DFT results

Calculations on O at the asymmetric 104° grain boundary (2 -3 5)/(-1 0 -1) in MnP-type NiSi (putative ground state, 3.16 solutes/nm²) with GGA-PBEsol (remark: not checked against measurements; the solute changed the boundary's structure; may depend on the cell's size) yield an average segregation energy per impurity atom with respect to its preferred site in bulk NiSi (negative = favourable) of -2.48 eV. With r²SCAN+rVV10 with HSE06 band edges, we obtain for Nb on Mg's site in Mg3CdTe4 [P-43m] (an ordered alloy) (remark: spin-orbit coupling matters here, and is left out; less sure for a partly filled d or f shell; a charge may not be stable; an unsure finite-size correction; the host's gap may be too narrow) a triple donor level (+2/+3) above E_v of 0.07 eV and a triple donor level (+2/+3) below E_c of 2.69 eV. With r²SCAN+rVV10, we obtain for the reaction Si-O + NH3 → Si-NH2 + H-O of one molecule with one Si-O bond in TiSi2O6 (amorphous) (one 1.64 Å bond selected for a low-lying TS, attacked Si [4 O], leaving O [1 Si, 1 Ti], angle 140° to the bond, at the saddle point) (remark: a learned potential made the glass) a Bader effective charge of the Si being attacked of 3.21 e, a QTAIM charge of the leaving O atom of -1.06 e, an AIM charge on the nitrogen atom from the reactant molecule of -1.47 e and a Bader charge on the transferred H atom of 0.52 e. With r²SCAN with HSE06 band edges, we obtain for Er on Al's site in Al8SbAs7 [F-43m] (an ordered alloy, on the 16e site with 4 As neighbours at a mean 2.48 Å, in the growth that favours it most, with chemical potentials relative to the elements of -2.27 eV for Er and 0 eV for Al) (remark: the guest's 4f shell is frozen; not checked against measurements) a formation energy at the VBM for charge state 0 of 1.69 eV and a defect formation energy at mid-gap of 1.69 eV. Calculations on 5 MoOCl4 + 3 SiCl4 + 21 H2 → Mo5Si3 + 32 HCl + 5 H2O (Mo5Si3 solid, all other species gaseous) with ωB97M-V with measured sublimation enthalpies and rev-vdW-DF2's formation energy of the solid (remark: this method missed its lab check) yield a Δ_rH(298 K) of -0.29 eV. With r²SCAN with HSE06 band edges, we obtain for a substitutional silver impurity at the titanium site (Ag(Ti)) in tetragonal BaTiO3 [#99] (remark: the perfect host is probably unstable at 0 K) a ZPL energy for hole capture by the -3 charge state of 1.97 eV, a Franck–Condon relaxation energy on hole trapping by the -3 charge state of 0.77 eV, a mean phonon energy of the q → q + 1 hole-capture transition with q = -3 of 76 meV, a lower bound on the Huang–Rhys factor S for hole capture in charge state -3 of 10.2, a classical activation barrier to radiationless hole capture at a centre of charge -3 of 0.47 eV and a luminescence band width at room temperature for capture of a hole by the defect with charge -3 of 0.60 eV. Calculations on diffusion of the pair of substitutional Cl and a vacancy on Ti sites along the (011) twin boundary in C54 TiSi2 (a shortest, c longest) with r2SCAN meta-GGA (remark: not checked against measurements; the defect's lowest form includes an antisite, and might come apart) yield a ΔE_seg (reference: same defect in bulk TiSi2, negative = segregation favored) of -0.84 eV. With r2SCAN meta-GGA, we obtain for Ru diffusion along the coincidence interface of Cu(111) with Ti-terminated TiN(111) (matched at 4:3 surface cells, rotated by 30°, TiN strained by -2.4% and -2.4%) (remark: this method missed its lab check; an idealized interface) a Ru–V pair migration energy along [-101] (Cu sites) of 0.76 eV and a Ru–V pair migration energy along [1-21] (Cu sites) of 0.76 eV. Calculations on a Zn atom (bonded to 4 O; 2.76 Å from the defect) at an O vacancy holding one H (charge -1; as H on metal; the missing O was bonded to 1 Ga and 3 Zn; nearest metals Ga at 1.7 Å, Zn at 1.8 Å, Zn at 2.3 Å, Zn at 2.6 Å and Zn at 3.1 Å) in amorphous Ga-Zn oxide (Ga:Zn = 1:5) with r2SCAN meta-GGA (remark: such values missed their lab check; a learned potential made the glass; it may ionize in a larger cell; metals trap two of the electrons, and in HSE06 such forms are almost never as stable as charge +1) yield a ⁶⁷Zn quadrupole coupling C_Q (eQV_zz/h) of 16.7 MHz and a quadrupolar asymmetry parameter η_Q of 0.44. Calculations on a near-interfacial V_Si center in a Si4O5N2-on-Si(001) stack (0.6 Å from interface 2 into the Si, bonds to 2 O and 2 Si) with HISS (remark: one site in one model; one charge is only metastable; includes a wider rearrangement of the stack; its rebonding leaves an atom further out short of a bond; the same calculation in HSE06 missed its lab check) yield a trap energy E_T − E_V for the +2/0 transition, referenced to the Si valence band of -0.09 eV. Calculations on Y on Si's site in 3C-SiC [F-43m] (neutral, 1 unpaired electron) with HSE06 hybrid DFT (remark: from a small supercell, whose images affect the defect strongly) yield a radial distance R of the 3 nearest C atoms from Y of 2.19 Å, a k_stretch(Y–C) for the 3 nearest C atoms of 12.2 eV/Å², a 4th shortest Y–C interatomic distance of 2.21 Å and a bond-stretching force constant k between Y and its 4th closest C atom of 10.4 eV/Å². Calculations on N on O's site next to a vacancy of O in MgO [Fm-3m] (charge +2, spin 1/2, about C2 symmetry, nucleus: O with 6 Mg at 2.07 to 2.17 Å, 2.9 Å from the atom with the most spin, mean of 2 alike) with HSE06 hybrid DFT yield a smallest-magnitude principal value of the ¹⁷O hyperfine tensor of 0.01 MHz, a ¹⁷O principal hyperfine coupling constant (middle by magnitude) of -0.13 MHz, a ¹⁷O A-tensor eigenvalue of largest magnitude of -11.1 MHz and a core contribution to the ¹⁷O Fermi contact term of 2.76 MHz. Calculations on one triplet O2 molecule in La2Si2O7 (amorphous) (at the bottleneck in one periodic cell, closest contact 2.51 Å between O of the gas and O of the glass, opening centred 1.36 Å from the nearest atom of the undisturbed structure) with r²SCAN on r²SCAN+rVV10 geometries (remark: not checked against measurements; a learned potential made the glass; bonds of the glass change; the search can miss sites where the gas takes an electron or reacts; a lower path may be missing) yield a permeation energy barrier ΔE_perm (top of the easiest pathway through the glass, with the free gas as zero) of 2.59 eV and a migration energy E_m (deepest site to the peak of the lowest-barrier path across the glass) of 2.42 eV. Calculations on a ferroelectric o-phase (Pca21) HfO2 (001) layer between two grounded Mo (110) contacts (8 cation layers thick, bcc Mo strained to match the film, single domain with abrupt interfaces, polarization relative to cubic fluorite) with PBEsol on r²SCAN+rVV10 geometries (remark: not checked against measurements) yield an out-of-plane electric field E_film (negative if opposed to the polarization P) of 2.4 MV/cm. With HSE06 on r²SCAN geometries, we obtain for an O atom (neighbours Ga at 1.86 Å (which has 4 O), Zn at 2.03 Å (3 O), In at 2.15 Å (6 O), Zn at 2.45 Å (5 O); 3.5 Å from the defect) at an O vacancy with one H 3.7 Å away (charge -1; as H on metal; the missing O was bonded to 2 In and 2 Zn; the metals nearest to the vacant site are Zn at 1.8 Å, In at 2.0 Å, Zn at 2.3 Å, In at 2.7 Å and In at 3.4 Å) in In-Ga-Zn oxide (amorphous, 5:1:6 metal atomic ratio) (remark: such values missed their lab check; a learned potential made the glass; it may ionize in a larger cell; metals trap two of the electrons, and in HSE06 such forms are almost never as stable as charge +1) a C_Q(¹⁷O) of 4.34 MHz and a quadrupolar asymmetry parameter η_Q of 0.74. With HSE06 hybrid DFT, we obtain for a V_O carrying 2 extra H atoms near the Al2O3/GaN(0001) heterointerface (1.1 Å into amorphous Al2O3 from interface 1 (Ga face, (0001), of GaN)) (remark: one site in one model; not checked against measurements) a total energy gain from adding 2 free H atoms, charge state 0 throughout of 5.18 eV and an energy released on binding 2 free H atoms, E_F = E_CBM of GaN of 5.18 eV.